Computed values

rMGGAC predicts that InGa$_{2}$AlAs$_{4}$ in Cm has a calculated smallest direct gap of 1.853 eV.
hybrid DFT (HSE06) gives GeS$_{2}$ (germanium disulfide) in I-42d a calculated smallest direct gap of 3.980 eV.